crystal & symmetry & system & method & remark & result \\
\hline
Ge$_{3}$C$_{2}$S$_{2}$ & P3 & neutral carbon self-interstitial ($\mathrm{C_{i}}$), 28-atom cell & PBEsol & doubtful: the cells may differ in a second way, such as a distortion that only some of them made, so their differences needn't come from the stated change & maximum host-atom displacement 1.342 Å \\
ZrMoS4 & P-6m2 & P substituting for S (next to 3 Mo), 1 in 16 & LAK & - & electronic DOS in a window of about ±0.4 eV centered on the Fermi energy 0.233 states/eV per atom \\
LiSbSe2 & Cm & (010) surface, 8.4 Å film & PBE & - & ionization energy 5.0 eV \\
TiMoN2 & P-3m1 & - & PBEsol & - & unit-cell parameter a 2.832 Å; c 5.530 Å; D$_{calc}$ 7.426 g cm⁻³; mean nearest-neighbor separation 2.129 Å; minimum nearest-neighbour distance 2.116 Å \\